First-principles data

Q: What does DD-PBE0 on HSE06 geometries give for the point defect N_{i} in monoclinic hafnium(IV) oxide in P2_1/c (charge 0, spin 1/2, about C1 symmetry, nucleus: Hf with 7 O at 2.07 to 2.30 Å and 1 N at 2.21 Å, 2.21 Å from the atom with the most spin)?
A: The local spin population from Voronoi analysis is -0.007 electrons.

Q: What does DD-PBE0 on HSE06 geometries give for the point defect Ti_{i} in diamond cubic elemental silicon in Fd-3m (charge +2, spin 1, about C3v symmetry, nucleus: Si with 4 Si at 2.34 to 2.42 Å and 1 Ti at 2.51 Å, 2.51 Å from the atom with the most spin)?
A: The local spin population from Voronoi analysis is 0.058 electrons.

Q: What does DD-PBE0 on HSE06 geometries give for interstitial Pt in α-quartz SiO2 in P3221 (charge +1, spin 1/2, about C2 symmetry, nucleus: Si with 4 O at 1.59 to 1.67 Å, 2.78 Å from the atom with the most spin, mean of 2 alike)?
A: The local spin population from Voronoi analysis is -0.001 electrons.

Task: estimate the r2SCAN on HSE06 geometries result for the F_{C}–Va_{Si} center in 4H-carborundum in P6_3mc (4H polytype, charge +1, spin 1, on the hexagonal site of Si and the quasi-cubic site of C, about Cs symmetry, nucleus: Si with 4 C at 1.83 to 1.90 Å, 1.83 Å from the atom with the most spin, mean of 2 alike, the lower in isotropic coupling's size of 2 such).
Answer: local spin population from Voronoi analysis 0.009 electrons

Q: What does DD-PBE0 on HSE06 geometries give for the point defect P_{Si} in zircon-type hafnium(IV) silicate (charge -2, spin 1/2, about C1 symmetry, nucleus: P with 3 O at 1.66 to 1.80 Å and 1 Si at 2.44 Å, part of the defect and with the most spin) (remark: this charge is never the stable one)?
A: The local spin population from Voronoi analysis is 0.515 electrons.

Task: estimate the HSE06 result for the point defect O_{As} in zinc-blende gallium monoarsenide (charge 0, spin 1/2, about C3v symmetry, nucleus: Ga with 3 As at 2.46 Å, with the most spin) (remark: this charge is never the stable one).
Answer: local spin population from Voronoi analysis 0.387 electrons, s-orbital spin population in the atom's PAW sphere 0.110 electrons, p-orbital spin population in the atom's PAW sphere 0.187 electrons and N_d↑ − N_d↓ in the atom's PAW sphere -0.002 electrons

Task: estimate the PBEsol on HSE06 geometries result for P on Si's site next to P on Si's site in beta-Si3N4 in P63/m (charge +1, spin 1/2, about C1 symmetry, nucleus: P with 4 N at 1.68 to 2.08 Å, part of the defect and with the most spin) (remark: this charge is never the stable one).
Answer: local spin population from Voronoi analysis 0.406 electrons

Task: estimate the HSE06 result for the point defect Va_{Sn} in rutile tin(IV) oxide in P4_2/mnm (charge -1, spin 1/2, about C1 symmetry, nucleus: Sn with 6 O at 2.00 to 2.26 Å, 3.07 Å from the atom with the most spin) (remark: the state is in doubt).
Answer: local spin population from Voronoi analysis 0.000 electrons, s-orbital spin population in the atom's PAW sphere -0.001 electrons, p-orbital spin population in the atom's PAW sphere -0.001 electrons, N_d↑ − N_d↓ in the atom's PAW sphere 0.001 electrons and f-projected spin magnetization within the atom's PAW sphere 0.001 electrons

Q: What does r2SCAN on HSE06 geometries give for the point defect N_{i} in diamond (carbon) (charge 0, spin 1/2, about C2v symmetry, nucleus: C with 4 C at 1.42 to 1.58 Å, 1.42 Å from the atom with the most spin, mean of 2 alike)?
A: The local spin population from Voronoi analysis is -0.008 electrons.

Q: What does r2SCAN on HSE06 geometries give for the point defect P_{i} in zinc-blende indium monophosphide (charge 0, spin 1/2, about Cs symmetry, nucleus: P with 1 P at 2.13 Å and 3 In at 2.45 to 2.94 Å, part of the defect and with the most spin)?
A: The local spin population from Voronoi analysis is 0.548 electrons.

Task: estimate the DD-PBE0 on HSE06 geometries result for interstitial H in zinc-blende SiGe in F-43m (an ordered alloy, charge 0, spin 1/2, about C3v symmetry, nucleus: Ge with 4 Si at 2.40 to 2.42 Å, 4.0 Å from the atom with the most spin, mean of 3 alike) (remark: this charge is never the stable one; probably depends on the cell's size; sensitive to the k-mesh).
Answer: local spin population from Voronoi analysis 0.020 electrons

Task: estimate the HSE06 result for a vacancy of O next to a vacancy of O in hexagonal La2O3 in P-3m1 (charge +1, spin 1/2, on the O site with 6 La at a mean 2.73 Å and the O site with 4 La at a mean 2.39 Å, about Cs symmetry, nucleus: La with 5 O at 2.32 to 2.77 Å, 4.09 Å from the atom with the most spin, mean of 2 alike).
Answer: local spin population from Voronoi analysis 0.103 electrons, p-orbital spin population in the atom's PAW sphere 0.006 electrons, N_d↑ − N_d↓ in the atom's PAW sphere 0.022 electrons and f-projected spin magnetization within the atom's PAW sphere 0.005 electrons

Q: What does r2SCAN on HSE06 geometries give for the point defect Ru_{In} in c-diindium trioxide (charge +2, spin 3/2, on the In site with 6 O at a mean 2.18 Å, about S6 symmetry, nucleus: In with 6 O at 2.10 to 2.33 Å, 3.36 Å from the atom with the most spin, mean of 6 alike)?
A: The local spin population from Voronoi analysis is 0.010 electrons.

Q: What does HSE06 give for the Va_{O}–Va_{Si} center in orthorhombic disilicon dinitride oxide (Si2N2O) in Cmc2_1 (charge 0, spin 1, about C1 symmetry, nucleus: Si with 1 O at 1.63 Å and 3 N at 1.69 to 1.74 Å, 1.69 Å from the atom with the most spin, the lower in isotropic coupling's size of 2 such) (remark: the ground state is unsure)?
A: The local spin population from Voronoi analysis is 0.009 electrons, the s-orbital spin population in the atom's PAW sphere is -0.003 electrons, the p-orbital spin population in the atom's PAW sphere is -0.004 electrons and the N_d↑ − N_d↓ in the atom's PAW sphere is 0.011 electrons.

Task: estimate the HSE06 result for the Si_{Ga}–O_{i} center in monoclinic indium gallium zinc oxide (InGaZnO4) in P2/m (Ga and Zn ordered in rows, charge 0, spin 1/2, about C1 symmetry, nucleus: In with 6 O at 2.14 to 2.26 Å, 3.59 Å from the atom with the most spin) (remark: this charge is never the stable one).
Answer: local spin population from Voronoi analysis 0.000 electrons